Within r²SCAN+rVV10, the band of the umbrella of CH3 bonded to Si (3 modes per cell) at the reacting site after the step O-H* + SiMe3(NMe2) → O-SiMe3* + HNMe2 on (0001) surface of α-quartz SiO2 bearing 9.7 geminal silanols per nm² (1.4 nm² supercell) (remark: such values missed their lab check in r2SCAN+rVV10; the product may have lower forms) is found to have a harmonic wavenumber of the band's lowest mode of 1265 cm-1, a harmonic wavenumber of the band's highest mode of 1274 cm-1, a harmonic wavenumber (as seen by a field normal to the surface) of 1273 cm-1 and a harmonic wavenumber (as seen by a field parallel to the surface) of 1266 cm-1.